monoclinic SbS₂ (No. 12); rVV10; lowest zone-centre optic mode frequency (negative when imaginary): 33.87 cm-1
orthorhombic Ag₅Zn intermetallic (No. 47); AM05; density of states N(E) averaged over approximately EF ± 0.2 eV: 0.246 states/eV per atom
tetragonal tantalum phosphide (TaP) (No. 109), under biaxial strain of -1.6% in the (001) plane; DFT (LDA); lowest zone-centre optic mode frequency (negative when imaginary): 146.9 cm-1
hexagonal SrZnGa₄ intermetallic (No. 191); r2SCAN+SOC; enthalpy of formation: -0.26 eV/atom
Ag2ZnSnS4 (I-4); DFT-PBEsol (remark: without LO-TO splitting); highest Γ-point phonon frequency: 333 cm-1
tetragonal Zr₂FeRh intermetallic (No. 123); MACE-MPA-0 (machine-learned potential); average volume per atom: 16.9 A^3/atom
Ca2MgN2 (C2/m); DFT-HSE06; lowest zone-centre optic mode frequency (negative when imaginary): 142.7 cm-1
double perovskite Ba₂HoSbO₆, under biaxial strain of -4.5% in the (001) plane; rVV10+U (remark: not the ground state); largest local spin magnetic moment μ_spin: 3.919 Bohr magnetons
triclinic C₅H₃ClN₂O₂ (No. 1), at 4 gigapascals; optB88-vdW; computed minimum direct band gap: 2.139 eV
2H-CuAlO₂ (No. 194), (10-10) plane strained biaxially by +1.6%, remaining dimensions unchanged; DFT-r2SCAN; computed band gap: 2.05 eV
Ca3SeTe2 (P-3m1); DFT-PBEsol (remark: without LO-TO splitting); highest Γ-point phonon frequency: 233 cm-1
orthorhombic cesium sodium titanium oxide (CsNaTiO₃) (No. 63); DFT (LDA) (remark: doubtful: it includes the strain energy of another functional's geometry); enthalpy of formation: -2.74 eV/atom
trigonal aluminum tungsten oxide (Al₂WO₆) (No. 162); DFT-HSE06; average volume per atom: 9.2 A^3/atom
hexagonal zirconium sulfide (ZrS₂) (No. 186); RS-DDH; computed band gap: 1.82 eV; vs experiment: ZrS2 (phase not stated): band gap 1.68 eV (single crystal, 298 K, indirect, E perpendicular to c, optical transmission)
tetragonal WTaPd₄ intermetallic (No. 123); EAM (force field) (remark: doubtful: it relaxed to a cell whose proportions differ from the given one's by over 8%); lowest zone-centre optic mode frequency (negative when imaginary): 40.70 cm-1
monoclinic Hg₃STeSe (No. 4); CAM-B3LYP (remark: doubtful: it includes the strain energy of another functional's geometry); mixing energy relative to Hg₃SSe₂ and Hg₃STe₂ in the Cmc21 structure: 3.461 meV per atom